According to PBEsol, TaW intermetallic in #2 has a ΔH<sub>f</sub> of -0.07 eV per atom.
At the HSE06 level, TiAl<sub>8</sub> intermetallic in #139 (remark: doubtful: it includes the strain energy of another functional's geometry) shows a ΔH<sub>f</sub> of -0.10 eV per atom.
At the TM level, SrIrPdGa<sub>2</sub> intermetallic in #129 (remark: doubtful: it includes the strain energy of another functional's geometry) shows a ΔH<sub>f</sub> of -0.58 eV per atom.
According to BEEF-vdW, Mo2Ta3NbAl2C6 in Pm (remark: doubtful: it includes the strain energy of another functional's geometry) has a ΔH<sub>f</sub> of -0.23 eV per atom.
According to vdW-DF3-opt1, MgTaIr<sub>2</sub> intermetallic in #123 (remark: doubtful: it includes the strain energy of another functional's geometry) has a ΔH<sub>f</sub> of -0.56 eV per atom.
At the r2SCAN+rVV10 level, ordered Mo<sub>0.25</sub>W<sub>0.75</sub>O<sub>2</sub>F<sub>2</sub> in #44 shows a ΔH<sub>f</sub> of -2.58 eV per atom.
According to LDA, Mn2SiGe3 in Amm2 (remark: not the ground state) has a ΔH<sub>f</sub> of -0.05 eV per atom.
At the r2SCAN+D3(BJ) level, a sheet of Mo2S2SeTe in Cm (1 layer) shows a ΔH<sub>f</sub> of -0.69 eV per atom.
At the RPA@PBEsol level, Fe<sub>7</sub>Co intermetallic in #225 (remark: doubtful: it includes the strain energy of another functional's geometry) shows a ΔH<sub>f</sub> of 0.27 eV per atom.
According to r2SCAN, Sc<sub>2</sub>Au<sub>3</sub>In intermetallic in #164 has a ΔH<sub>f</sub> of -0.77 eV per atom.
At the r2SCAN level, Nb<sub>2</sub>Co<sub>3</sub>Zn<sub>2</sub> intermetallic in #166 shows a ΔH<sub>f</sub> of -0.07 eV per atom.
At the r2SCAN level, francium potassium bromide (Fr<sub>3</sub>KBr<sub>4</sub>) in #65 shows a ΔH<sub>f</sub> of -2.03 eV per atom.
At the BEEF-vdW level, ordered Pt<sub>3</sub>Ge<sub>1.5</sub>Si<sub>0.5</sub> in #38 (remark: doubtful: it includes the strain energy of another functional's geometry) shows a ΔH<sub>f</sub> of -0.42 eV per atom.
According to r2SCAN, Co<sub>5</sub>NiCu<sub>4</sub> intermetallic in #156 has a ΔH<sub>f</sub> of 0.07 eV per atom.
According to PET-OMat-S (machine-learned potential), iron cobalt nickel boride (FeCoNi<sub>6</sub>B<sub>4</sub>) in #38 has a ΔH<sub>f</sub> of -0.25 eV per atom.
At the PET-OMat-S (machine-learned potential) level, Nb<sub>5</sub>W<sub>2</sub> intermetallic in #139 shows a ΔH<sub>f</sub> of -0.01 eV per atom.
At the r2SCAN level, magnesium molybdenum oxide (Mg<sub>2</sub>Mo<sub>3</sub>O<sub>8</sub>) in #186 (remark: doubtful: a label or description may not fit the structure that was computed) shows a ΔH<sub>f</sub> of -2.37 eV per atom.
According to mBEEF, ordered Sn<sub>0.5</sub>Ge<sub>0.5</sub>TaO<sub>3</sub> in #5 has a ΔH<sub>f</sub> of -2.25 eV per atom.
According to MACE-MPA-0 (machine-learned potential), Cu<sub>4</sub>In<sub>3</sub>Bi intermetallic in #25 has a ΔH<sub>f</sub> of 0.06 eV per atom.
At the rev-vdW-DF2 level, NbBSe in R-3m shows a ΔH<sub>f</sub> of -0.87 eV per atom.
According to AM05, In4Ga3N7 in I-4m2 (remark: doubtful: it includes the strain energy of another functional's geometry) has a ΔH<sub>f</sub> of -0.15 eV per atom.
According to LDA, BaZnGa in Pnma (remark: doubtful: it includes the strain energy of another functional's geometry) has a ΔH<sub>f</sub> of -0.31 eV per atom.
At the PBEsol level, W<sub>3</sub>GeSi<sub>5</sub> in #42 shows a ΔH<sub>f</sub> of -0.37 eV per atom.
According to PBEsol, AgZnGa intermetallic in #156 has a ΔH<sub>f</sub> of -0.02 eV per atom.